Computed values

* amorphous SiO2 with 4.1 OH/nm², band of the Si-O stretch of OH bonded to Si (mixed with the bend of OH bonded to Si; motion of the slab's own bonds; the higher in wavenumber of 2 such; one mode per cell) at the reacting site after the step O-H* + Si(nPr)Cl3 → O-Si(nPr)Cl2* + HCl, slab model with a cell area of 1.5 nm²: r2SCAN+rVV10 (remark: not checked against measurements; one small patch, and a learned potential made the glass; the product may have lower forms) absolute IR intensity A per cell (E-field perpendicular to the surface) 0.0 km/mol
* bare Co(0001) surface, Cl atom (bonded to Hf, and to 3 Co of the surface; one of 2 alike) of intact adsorbed HfCp2Cl2, adsorbed at an areal density of 1.19/nm²: RPBE ΔSCF on r2SCAN+rVV10 geometries (remark: its lab check passed, but had no case like this) E_B(Cl 2p3/2) (E_F = 0, calibrated to one experimental line) 199.44 eV
* wurtzite GaN, Be–vacancy complex (BeGa–VN), charge +2, Cs symmetry, local vibrational mode: the highest of 5: PBEsol at r2SCAN's lattice harmonic vibrational wavenumber 802 cm-1
* an extra Mo atom in amorphous TiN, relaxed from the largest voids, mean over sites: PBEsol on r2SCAN geometries (remark: the same calculation in r2SCAN missed its lab check; a learned potential made the glass; the glass settled further at some sites; an estimate, as the glass settled further at some sites; single hops understate the barrier to diffusion) solution energy at the saddle point of the lowest-barrier hop, relative to bulk Mo 2.69 eV
* H interstitial near the interface of SiO2 on the (0001) and (000-1) faces of 4H-SiC, model 3, 1.4 Å into a-SiO2 from interface 1 (Si-face 4H-SiC(0001)/SiO2), coordinated by 1 C in charge state +1, by 1 C in charge state -1: HSE06 (remark: one site in one model; its rebonding leaves an atom further out short of a bond) total spin magnetisation in charge state +1 0.00 Bohr magnetons, nearest-neighbor distance of the H atom, to C, charge state +1 1.081 Å, IAO charge of the H atom, charge state +1 0.21 e
* rock-salt MgO, Mn atom occupying a Mg lattice site (MnMg), charge +2, spin 3/2, about Oh symmetry, nucleus: Mg with 6 O at 2.06 to 2.13 Å, 3.0 Å from the atom with the most spin, mean of 12 alike: HSE06 (remark: the isotropic part lacks core polarization) ²⁵Mg Fermi contact term a_iso -0.54 MHz, b(²⁵Mg) = (A∥ − a)/2 -0.20 MHz
* N_i in the amorphous HfO2 plus amorphous SiO2 stack between TiN(001) electrodes, with an excess O areal density of 1.7 nm⁻², in the electrode's outer plane at interface 2 (with the amorphous SiO2), 8.6×10¹³ per cm²: HSE06 (remark: one site in one model; only its sign was checked against measurements) change in electron barrier height, ΔΦ_B,n (positive = higher EWF) 0.07 eV
* Si2Cl6 adsorbed on Si-terminated CoSi2(111) precovered with 2.7 Me-amd per nm², 1.49 nm² cell, Me-amd: N,N'-dimethylacetamidinate: rev-vdW-DF2 (remark: this method missed its lab check on clean surfaces; the layer has a lower arrangement that the search missed) adsorption energy E_ads (negative = bound) -0.56 eV
* SrTiO3 (perovskite, 8 f.u. cell, 4 Ca in place of Sr, 4 Zr in place of Ti), SQS, no configurational averaging, zero stress, space group: P1, pseudocubic axes: a ≤ b ≤ c: PBEsol on r2SCAN+rVV10 geometries (remark: not checked against measurements) average oxygen Born charge along a -2.91 e, mean O BEC along b -2.86 e, Born effective charge along c averaged over all O ions -2.85 e
* a single Pd adatom at a B step (with a triangular microfacet) of Rh(111): RPBE (remark: the same calculation in r2SCAN+rVV10 missed its lab check on barriers) migration barrier on the upper terrace, by hopping 0.125 eV, diffusion barrier for hopping along the lower step edge 0.505 eV, step-down diffusion barrier via the hopping mechanism, relative to the upper-edge site 0.484 eV, Ehrlich–Schwoebel barrier for hopping (step-descent saddle energy minus terrace saddle energy) 0.377 eV, energy barrier for an adatom at the upper step edge to descend by exchange with a step-edge atom 0.634 eV, ESB for descent by exchange (descent transition state relative to terrace transition state) 0.528 eV
* amorphous oxide with a metal composition of In:Ga:Zn = 1:4:1, O atom (bonded to 3 Ga; 3.50 Å from the defect) at interstitial H (charge +1; as a hydroxyl; nearest metals Zn at 2.5 Å, Ga at 2.5 Å, Ga at 2.6 Å, Zn at 2.6 Å and Ga at 2.7 Å): r2SCAN (remark: such values missed their lab check; a learned potential made the glass; the sign means little, as η is near 1) ¹⁷O quadrupole coupling constant (C_Q) 5.64 MHz, quadrupolar asymmetry parameter η_Q 0.96
* m-HfO2, Rh atom occupying a Hf lattice site (RhHf), charge +1, spin 1, about C1 symmetry, nucleus: Rh with 6 O at 1.84 to 2.14 Å, part of the defect and with the most spin: HSE06 (remark: transition-metal guests' couplings missed their lab check; the orbital term is left out, and may be large) Fermi contact hyperfine coupling of ¹⁰³Rh 38.2 MHz, anisotropic ¹⁰³Rh hyperfine constant b (A∥ = a + 2b) -10.9 MHz